First-principles data

| Formula | Symmetry | Case | Functional | Remark | Bulk modulus [GPa] |
|---|---|---|---|---|---|
| PtHf3 | Pm-3n | - | PET-OMat-S (machine-learned potential) | - | 136 |
| Ti7Ni | Im-3m | - | r²SCAN | - | 121 |
| Cd2Zn2STe3 | R3m | - | HSE | - | 45 |
| Ru6Ir | R-3m | - | SevenNet-l3i5 (machine-learned potential) | - | 334 |
| CuCd2AlTe4 | I-42m | - | MACE-MPA-0+D3(BJ) (machine-learned potential) | - | 47 |
| Ag2S | Cmcm | - | HSE | doubtful: it relaxed to a cell whose proportions differ from the given one's by over 8% | 24 |
| Al4NiYSi2 | R-3m | - | GGA-PBEsol | - | 96 |
| CuAg2OsO4 | P2/m | - | MACE-MPA-0 (machine-learned potential) | doubtful: it relaxed to a cell whose proportions differ from the given one's by over 8% | 85 |
| SnPb9Si2 | P-4m2 | - | PET-OMAD-S (machine-learned potential) | - | 34 |
| ZnAg2Br2I2 | P1 | - | PET-MAD-S 1.6 (machine-learned potential) | - | 16 |
| ordered Sn0.5Ge0.25Si0.25 | P-6m2 | - | PET-OMAD-S (machine-learned potential) | - | 53 |
| ordered GeS0.25Te0.75 | R3m | - | MACE-MPA-0 (machine-learned potential) | - | 33 |
| YbI2 | Pnma | - | r²SCAN | - | 19 |
| Zn2Au2LaIn | C2/m | - | HSE | - | 78 |
| Zn2Mg2BeSeTe4 | Cm | - | PET-OMat-S+D3(BJ) (machine-learned potential) | - | 47 |
| PtSi | P63/mmc | - | r²SCAN | - | 198 |
| Sr2PI | R-3m | - | r²SCAN | - | 31 |
| Ni5Co | Amm2 | - | PET-OMat-S (machine-learned potential) | - | 199 |
| Al4Co3Pt | Im-3m | - | GGA-PBEsol | - | 190 |
| Al5Ir2Ta | I4/mmm | at the lattice parameters of TaCo2Al5 | GGA-PBEsol | - | 251 |
| Ir5RuMoTa | Pmm2 | - | SevenNet-0 (machine-learned potential) | - | 314 |
| Mg3STe2 | P3m1 | - | GAM | - | 36 |
| In5CdLa | P4/mmm | - | SevenNet-0 (machine-learned potential) | - | 38 |
| SiGe2 | C2221 | - | GGA-PBEsol | - | 66 |
| MnLaNP | P4/nmm | - | MACE-MPA-0 (machine-learned potential) | - | 154 |
| HgSnMg2Se4 | C2/m | - | PET-OMat-S+D3(BJ) (machine-learned potential) | - | 63 |
| Al3Ag3Zr2Sc | Amm2 | - | PET-MAD-S 1.6 (machine-learned potential) | - | 104 |
| Ni12CoFe3 | P4/mmm | - | EAM (force field) | - | 165 |
| AlSc3Mg2O8 | R-3m | - | SevenNet-l3i5 (machine-learned potential) | - | 144 |
| Gd3Si2 | P4/mbm | - | GGA-PBEsol | - | 74 |
| Co4AgNi | P-6m2 | - | r²SCAN | - | 185 |
| AlMn4W | F-43m | - | HSE | doubtful | 92 |